Computed values

| compound | system | method | remark | Ea (forward) [eV] | barrier height for the reverse reaction [eV] | ΔE = E_final − E_initial [eV] |
|---|---|---|---|---|---|---|
| carbon dangling bond back-bonded to three silicon atoms near the interface of SiO₂ on the polar basal faces of 4H-SiC (model #4) | 0.7 Å into the 4H-SiC from interface 2, the C face, (000-1), of 4H-SiC against SiO2, total charge 0, reaction: C• + H2 → C-H + H | DFT (r2SCAN) | one path at one site in one model; the same calculation in HSE06 missed its lab check | 0.41 | 0.24 | 0.17 |